Computed values

1. TaMo3S8 (space group Imm2): GFN1-xTB (tight binding) compression modulus 56 GPa
2. MgTiN2 (space group Pnma), point defect S_N (next to 2 Mg and 3 Ti), 1 out of 16: DFT-PBE (remark: doubtful) net μ_spin per cell 0.252 μ_B, highest spin moment of any atom 0.047 μ_B
3. (11-20)-oriented trigonal Mg3Bi2 surface, 4.7 Å slab: SCAN (remark: doubtful: it includes the strain energy of another functional's geometry) surface energy σ 0.5 J m⁻²
4. TiRuO4 (space group Cmmm): PET-OMat-S (machine-learned potential) cell volume per atom 11 A^3/atom
5. Hf3CN2 (space group P-3m1): DFT (LDA) density of states within about 0.4 eV of the Fermi energy 0.262 states/eV per atom
6. TiGeSi (space group C2/c), (001) surface, 6.5 Å film: DFT (LDA) (remark: doubtful: it includes the strain energy of another functional's geometry) surface energy σ 2.1 J m⁻²
7. (11-20)-oriented ordered TiSe0.5S0.5 surface (space group P-6m2), 11.5 Å slab: vdW-DF-cx (remark: doubtful: it includes the strain energy of another functional's geometry) surface energy σ 1.5 J m⁻²
8. L12 Pt3Ni, point defect Pt_Ni^0, cell size N_atoms = 32: DFT (r2SCAN) density of states within about 0.4 eV of the Fermi energy 1.222 states/eV per atom, spin polarization P close to the Fermi level -7.60 %, highest spin moment of any atom 1.123 μ_B
9. (11-20)-oriented Pb2SnSe3 surface (space group P-3m1), 4.3 Å slab: r²SCAN+rVV10 electron affinity χ 3.3 eV
10. Ge2Si (space group P3m1): DFT-PBE cell length a 3.995 Å, lattice constant c 9.781 Å
11. hcp Ru (space group P63/mmc), (10-10) surface, 14.0 Å film: PW91 density of states within about 0.2 eV of the Fermi energy 1.236 states/eV per atom
12. YScFe4 (space group F-43m), point defect V_Y^0, cell size N_atoms = 24: DFT (r2SCAN) density of states within about 0.4 eV of the Fermi energy 0.907 states/eV per atom, spin polarization P close to the Fermi level -50.37 %, net μ_spin per cell 30.14 μ_B, highest spin moment of any atom 2.441 μ_B
13. MnO (space group R-3m), point defect Cl_O, 1 out of 14: DFT (r2SCAN) substitutional energy 4.4 eV
14. (0 1 0)-oriented orthorhombic PtSi surface, 7.2 Å slab: DFT (r2SCAN) electron work function 4.9 eV [experimental value: PtSi (Pnma): work function = 4.97 eV]
15. ordered Ge0.875Si0.125 (space group R3), point defect V_Ge^0 (site 2 of 3), 32-atom cell, Ge-rich growth conditions: DFT (r2SCAN) (remark: doubtful: it includes the strain energy of another functional's geometry) E_f 1.4 eV
16. (11-20)-oriented ordered Ba0.5Ca0.5F2 surface (space group R-3m), 4.1 Å slab: PW91 electron affinity χ 1.2 eV